rev-vdW-DF2 gives Ti-site Nb (Nb_Ti) in rhombohedral TiPbSe3 [#160] (x_Nb = 25%) an average DOS within approximately ±0.4 eV of the Fermi level of 0.493 states/eV per atom.

LDA gives Zr-site Sc (Sc_Zr) in rhombohedral FeV3Zr2 [#166] (x_Sc = 25%) an average DOS within approximately ±0.4 eV of the Fermi level of 1.077 states/eV per atom.

PBEsol gives Si-site As (As_Si) in tetragonal Ta2Si [#140] (substituted fraction x = 1/8) an average DOS within approximately ±0.4 eV of the Fermi level of 0.600 states/eV per atom.

WC predicts that cubic ordered Hf0.25Zr0.75N [#221] has an average DOS within approximately ±0.4 eV of the Fermi level of 0.330 states/eV per atom.

PBEsol gives a neutral C vacancy in Zr2CN [P4/mmm] (32-atom cell) an average DOS within approximately ±0.4 eV of the Fermi level of 0.261 states/eV per atom.

LDA predicts that a neutral interstitial H atom (H_i) in tetragonal Ga2Ag [#123] (supercell of 24 atoms) has an average DOS within approximately ±0.4 eV of the Fermi level of 0.314 states/eV per atom.

rev-vdW-DF2 gives a neutral native Mo interstitial (Mo_i) in hexagonal MoTaS2Te2 [#187] (supercell of 24 atoms) an average DOS within approximately ±0.4 eV of the Fermi level of 0.584 states/eV per atom.

r2SCAN+rVV10 predicts that Ba2TiRuO6 [P4/mmm] has an average DOS within approximately ±0.4 eV of the Fermi level of 0.167 states/eV per atom, a spin polarization near the Fermi level of -53.63 % and a largest local spin magnetic moment μ_spin of 1.389 μB.